compound & case & method & remark & Cl–In bond length [Å] & Δz above the uppermost heavy atom of the adsorbate-free surface [Å] \\
\hline
(101) surface of α-cristobalite SiO$_2$ bearing 2.4 trimethylsiloxy and 2.4 OH groups per square nanometer & Cl atom (bonded to In; one of 3 alike) of intact adsorbed InCl3, coverage 0.61 per nm² & r2SCAN+rVV10 & one of several forms of this termination & 2.32 & -0.2 \\